Calculated properties

We ran VASP (PBE, rigid bands) on Br|Si1Ge2Si1|Br at +2% strain with 15×10¹² electrons per cm² and found that its Stark contribution to the band-gap shift is -38 meV, its voltage on the gate is 1.17 V and its CET is 1.62 nm.